Calculated properties

Q: What does DFT-r2SCAN give for monoclinic BaP3 [C2/m]?
A: The hydrogenic donor binding energy is 37.1 meV, the effective Bohr radius of a hydrogenic donor is 13.5 angstrom and the effective static dielectric constant seen by a point charge is 14.4.

Task: estimate the DFT-r2SCAN result for orthorhombic CdGeAsP [I212121].
Answer: hydrogenic donor binding energy 3.5 meV, effective Bohr radius of a hydrogenic donor 136.9 angstrom and effective static dielectric constant seen by a point charge 14.8

Task: estimate the r2SCAN+rVV10 result for defect chalcopyrite ZnAl2Se4.
Answer: hydrogenic donor binding energy 51.6 meV, effective Bohr radius of a hydrogenic donor 16.7 angstrom and effective static dielectric constant seen by a point charge 8.3

Task: estimate the DFT-r2SCAN result for triclinic KCdGeAs2 [P-1].
Answer: hydrogenic donor binding energy 44.0 meV, effective Bohr radius of a hydrogenic donor 11.8 angstrom and effective static dielectric constant seen by a point charge 13.8